Calculated properties

When Zr6Ru6OsAl (space group R-3) is calculated with DFT (r2SCAN), the K0 is 198 GPa.
When Bi3NbO8 (space group P-1, triclinic) is calculated with DFT (r2SCAN), the magnetization M is 0.0 μ_B/atom.
We ran hybrid DFT (HSE06) on KIrO4 (space group I41/a) and found that its calculated Eg is 2.1 eV.
We ran DFT (r2SCAN) on a (11-23)-oriented Ga16Al15Si2As31 surface (space group R3m, rhombohedral) (remark: may be polar) and found that its γ_surf is 1.0 J/m^2.
We ran DFT (r2SCAN) on Ta5WAs2 (space group P4/mmm, tetragonal) (spin-paired calculation) and found that its ρ is 15.18 g/cm³, its cohesive energy is 6.83 eV/atom and its DOS at EF is 0.59 per eV per atom.
We ran RPBE on a (11-20)-oriented Pt3B surface (space group P6_322, hexagonal) and found that its work function is 5.3 eV.
We ran DFT (r2SCAN) on PbSc2S4 (space group Pnma, orthorhombic) and found that its magnetization M is 0.0 μ_B/atom.
When β-sodium lithium sulfate is calculated with DFT (r2SCAN), the magnetization M is 0.0 μ_B/atom.
When SnGeTe2 (space group P2_1/c, monoclinic) is calculated with r²SCAN+rVV10, the elastic shear modulus is 15 GPa and the Young's modulus E is 38 GPa.
When a (20-1)-oriented Ca7Ta16TeO48 surface (space group Cm, monoclinic) is calculated with DFT (r2SCAN) (remark: may be polar), the γ_surf is 1.0 J/m^2.
We ran DFT (r2SCAN) on a (10-10)-oriented wurtzite boron nitride surface and found that its γ_surf is 2.2 J/m^2.
When a (0001)-oriented LiMgHf2HgB7 surface (space group P-3m1, trigonal) is calculated with DFT (r2SCAN), the work function is 4.0 eV.